Simulation summary

Crystal; Symmetry; Theory; Result
monoclinic Rb₂UO₂Cl₄; C2/m; r²SCAN+rVV10; "field gradient Vzz (Rb) 1.82 ×10²¹ V/m²; field gradient's asymmetry (Rb) 0.64; quadrupole coupling size (Rb) 5.88 MHz; highest NQR line (Rb) 3.13 MHz; field gradient Vzz (U) 72.2 ×10²¹ V/m²; field gradient's asymmetry (U) 0.16"
triclinic Cu₂NiSe₄; P-1; r²SCAN+SOC; "magnetic anisotropy constant 0.11 MJ/m³; magnetic anisotropy energy 0.090 meV per magnetic atom; spin magnetisation 0.06 T"
monoclinic La₄AsPTe₂; P2/m; r²SCAN+rVV10; "shear modulus 37.4 GPa; Young's modulus 94.7 GPa; Poisson ratio 0.27; density 6.14 g/cm³; hydrostatic bulk modulus 67.2 GPa; universal anisotropy index 1.6"
monoclinic U₂CmO₆; Cc; r²SCAN+U; site moments (Cm) 6.45 μB